DFT results

The reaction O-H* + SiH3Me → O-SiH2Me* + H2 (first ligand exchange) on (101) surface of α-cristobalite SiO₂ with 4.9 Q³ silanols per nm² (simulation cell of area 1.63 nm²) was studied in HSE06-D3(BJ)//r2SCAN+rVV10, where its computed thin-slab band gap including surface states before the reaction equals 7.75 eV, its E_HOMO − E_vac of the slab before the reaction step equals -9.19 eV, its lowest unoccupied energy level of the starting slab with respect to vacuum equals -1.44 eV, its computed electronic gap of the thin slab model with its surface states in the TS structure equals 6.06 eV, its computed final-state band gap Eg of the thin slab (with surface states, without any gas-phase product) equals 7.43 eV and its top of the slab's occupied states referenced to vacuum after the step once any gaseous product has left equals -8.59 eV.